Simulation summary

amorphous InGaZnO₄, In atom (bonded to 5 O; to 6 O without the defect; 2.48 Å from the defect) at an O vacancy (charge +2; the missing O was bonded to 1 In, 1 Ga and 1 Zn; nearest metals Zn at 2.0 Å, Ga at 2.3 Å, In at 2.5 Å, Ga at 3.1 Å and Ga at 3.3 Å) by LAK on r²SCAN geometries (remark: such values missed their lab check, which had only other elements; a learned potential made the glass) → quadrupole coupling constant C_Q of ¹¹⁵In 331 MHz